Calculated properties

r²SCAN+U run on Sr2CoPoO6 in P21/c finished: Co NQCC (absolute value) = 82.8 MHz, highest Co NQR frequency = 17.7 MHz, Vzz(Po) = -2.03 ×10²¹ V/m², Po quadrupolar asymmetry parameter ηQ = 0.71
r²SCAN+rVV10 run on orthorhombic K2[B(OH)3](C2O4) in #62 finished: B NQCC (absolute value) = 2.48 MHz, highest B NQR frequency = 1.25 MHz
r²SCAN+rVV10 run on tetragonal Sc2K2Sb2S in #139 finished: Sc NQCC (absolute value) = 20.8 MHz, highest Sc NQR frequency = 4.10 MHz, Vzz(Sb) = -3.34 ×10²¹ V/m², Sb quadrupolar asymmetry parameter ηQ = 0.00, Sb NQCC (absolute value) = 43.9 MHz, highest Sb NQR frequency = 13.2 MHz
r²SCAN run on tetragonal Mg4Sc in #87 finished: Mg NQCC (absolute value) = 2.53 MHz, highest Mg NQR frequency = 0.759 MHz
r²SCAN run on rhombohedral Sc4MnMgS8 in #160 finished: Mn NQCC (absolute value) = 0.535 MHz, highest Mn NQR frequency = 0.161 MHz
r²SCAN run on Er2Ni2Al in Immm finished: Al NQCC (absolute value) = 7.54 MHz, highest Al NQR frequency = 2.13 MHz
r²SCAN run on La5Ru2Pd in I4/mcm finished: Pd NQCC (absolute value) = 60.9 MHz, highest Pd NQR frequency = 18.3 MHz
r²SCAN run on orthorhombic Cs2BO3H in #62 finished: B NQCC (absolute value) = 2.41 MHz, highest B NQR frequency = 1.31 MHz
r²SCAN run on SrNiGe2 in Cmcm finished: Ni NQCC (absolute value) = 10.4 MHz, highest Ni NQR frequency = 5.63 MHz
r²SCAN+U run on Ca2CrTiO6 in P21/c finished: Cr NQCC (absolute value) = 28.4 MHz, highest Cr NQR frequency = 14.2 MHz, Vzz(Ti) = -2.69 ×10²¹ V/m², Ti quadrupolar asymmetry parameter ηQ = 0.69, Ti NQCC (absolute value) = 16.1 MHz, highest Ti NQR frequency = 3.27 MHz
r²SCAN run on tetragonal NbMgGe in #129 finished: Nb NQCC (absolute value) = 23.1 MHz, highest Nb NQR frequency = 3.85 MHz, Vzz(Ge) = -2.91 ×10²¹ V/m², Ge quadrupolar asymmetry parameter ηQ = 0.00, Ge NQCC (absolute value) = 13.8 MHz, highest Ge NQR frequency = 2.30 MHz
r²SCAN run on hexagonal CuMgLa in #189 finished: Mg NQCC (absolute value) = 1.37 MHz, highest Mg NQR frequency = 0.389 MHz